1. orthorhombic LaScO$_{3}$(100)/tetragonal BaTiO$_{3}$(110) interface: r2SCAN+rVV10 work of separation 2.82 J/m², shortest distance across 1.96 Å, interface dipole -0.143 eV
2. trigonal Mg$_{4}$Nb$_{2}$O$_{9}$(0001)/InSe(0001) [P6$_{3}$/mmc] interface: r2SCAN+rVV10 work of separation 0.329 J/m², shortest distance across 2.90 Å, interface dipole 0.213 eV
3. monoclinic HfTe$_{3}$(001)/trigonal BaMg$_{2}$P$_{2}$(0001) interface: r2SCAN+rVV10 (remark: this method failed a lab check: work of separation) work of separation 0.525 J/m²
4. Fm-3m LiCl(100) on R-3m NaInS2(10-14): r2SCAN+rVV10 work of separation 0.234 J/m², shortest distance across 2.65 Å, interface dipole -0.330 eV
5. cubic CdO(100)/tetragonal Zr$_{3}$GeO$_{8}$(001) interface: r2SCAN+rVV10 work of separation 0.983 J/m², shortest distance across 2.05 Å, interface dipole -1.28 eV
6. orthorhombic BaMgF$_{4}$(010)/cubic PbTe(110) interface: r2SCAN+rVV10 work of separation 0.342 J/m², shortest distance across 2.80 Å, interface dipole 0.402 eV
7. CuPd(110) in contact with Mo-terminated tungsten carbide-type MoC(0001): r2SCAN+rVV10 work of separation 4.23 J/m², work of adhesion (at most twice the metal's surface energy) 3.90 J/m², contact angle 0 degrees, spacing 2.24 Å
8. cubic CaF$_{2}$(111)/orthorhombic Ca$_{3}$SiO(110) interface, fit 3: r2SCAN+rVV10 work of separation 0.627 J/m², shortest distance across 2.36 Å, interface dipole -0.699 eV